Calculated properties

Calculations on tetragonal MgLa$_2$Y (space group P4mm, #99) (+1.6% (001) biaxial strain) with DFT-LDA yield a D(E) averaged from about 0.2 eV below to about 0.2 eV above E$_F$ of 1.216 states/eV per atom, a ⟨v$_F$⟩ of 2.908 10⁵ m/s, an energy relative to the unstrained structure of 1.158 meV/atom and a mean in-plane stress (negative in compression) of 0.493 GPa.

Calculations on orthorhombic Al$_5$N$_2$As$_3$ (space group Imm2, #44) with DFT-LDA yield a D(E) averaged from about 0.2 eV below to about 0.2 eV above E$_F$ of 0.055 states/eV per atom.